First-principles data

Q: What does PBEsol+DMFT give for ordered Sr<sub>0.5</sub>Ca<sub>0.5</sub>NiSi (space group P4mm, no. 99)?
A: The calculated bandgap is 0.0 eV.

Q: What does r2SCAN meta-GGA give for AsCuTe (space group Pmn2<sub>1</sub>, no. 31)?
A: The room-temperature resistivity is 32 μΩ cm.

Task: estimate the r2SCAN meta-GGA result for TiMoVCrC2 (space group P4mm).
Answer: formation enthalpy -0.4 eV per atom

Task: estimate the PET-OMat-S (machine-learned potential) result for Cs2Li2Cd2TeSe3 (space group C2).
Answer: V/N 31 Å³/atom

Task: estimate the r2SCAN meta-GGA result for Ag<sub>2</sub>CaMg (space group C2/m, no. 12).
Answer: density of states within about 0.4 eV of the Fermi energy 0.454 states/eV per atom and Γ-point frequency of the computational cell's topmost phonon branch 241.0 1/cm

Q: What does optB88-vdW give for ZrSe2I2 (space group C2/m)?
A: The CBM effective mass is 0.96 m₀.

Q: What does MACE-MPA-0 (machine-learned potential) give for RbScO2 (space group I-42d)?
A: The Voigt–Reuss–Hill shear modulus is 15.74 GPa, the Hill-averaged Young's modulus is 42.75 GPa, the elastic stiffness constant C<sub>11</sub> is 92.34 GPa, the elastic stiffness constant C<sub>12</sub> is 37.07 GPa, the elastic stiffness constant C<sub>13</sub> is 43.46 GPa and the elastic stiffness constant C<sub>33</sub> is 47.65 GPa.

Task: estimate the TPSS result for TaTiCN (space group P-6m2).
Answer: density of states within about 0.2 eV of the Fermi energy 0.636 states/eV per atom, spin polarization ratio near the Fermi energy -0.06 % and largest local magnetic moment (spin contribution) 0.479 μ_B

Q: What does r2SCAN meta-GGA give for BaCdF<sub>6</sub>Sr (space group Imm2, no. 44)?
A: The min. optical phonon freq. at Γ (imag. as negative) is 76.06 1/cm, the mean electronic dielectric constant ε<sub>∞</sub> is 2.361 and the zero-frequency electronic refractive index (directional average) is 1.537.

Q: What does HSE06 hybrid DFT give for AgGaSr<sub>2</sub> (space group Fm-3m, no. 225)?
A: The calculated bandgap is 0.0 eV.

Task: estimate the SevenNet-0 (machine-learned potential) result for Hf<sub>2</sub>N (space group I4<sub>1</sub>/amd, no. 141).
Answer: V/N 16 Å³/atom

Q: What does TM give for Hf3Mg2 (space group R-3m)?
A: The density of states within about 0.2 eV of the Fermi energy is 1.190 states/eV per atom.